At the r²SCAN+U level, a random alloy of Ni0.75Mg0.25TiO3 in R-3 shows a site-averaged size of the atomic-sphere spin moment on nickel of 1.69 μ_B.

According to HSE, a defect pair of an oxygen vacancy and hafnium-site tungsten in monoclinic HfO₂ (remark: some electrons of W_Hf–v_O(-3) may be the host's own; shallow levels aren't counted) has a lowest charge at which the defect is stable of -3 e.

At the r²SCAN level, a Be₅Zr(101̄1) slab in P6/mmm, no. 191 (outermost layer a half layer of Be, subsurface Be and ZrBe₂) shows an electron work function of 4.6 eV.

At the r²SCAN level, a BaCF(201̄) slab in C2/m, no. 12 (outermost layer F, subsurface C) shows a vertical relaxation of surface fluorine (negative towards the centre of the slab) of -0.19 Å.